Simulation summary

tantalum pentaiodide (P1̄, triclinic) / r2SCAN+rVV10 / average volume per atom 38.9 Å³ per atom
magnesium chromate (F4̄3m, cubic) / PBE / calculated lowest direct bandgap 2.92 eV
RbTlS2 (I-4m2) / r2SCAN+rVV10 / net spin moment 0.00 Bohr magnetons per atom
Lu₂OSe₂ (P2₁/c, monoclinic) / r2SCAN+rVV10 / volumetric mass density 8.85 g/cm³ / E_coh 6.20 eV atom⁻¹
ZnCa₂Si₃ (P6/mmm, hexagonal) / r2SCAN / net spin moment 0.00 Bohr magnetons per atom
BaAlSbO (P63mc) / r2SCAN / heat of formation -1.88 eV atom⁻¹
Ga₄LuYb (Imm2, orthorhombic) / r2SCAN / heat of formation -0.61 eV atom⁻¹
LiV4S8 (P63/mmc) / PBEsol / net spin moment 0.00 Bohr magnetons per atom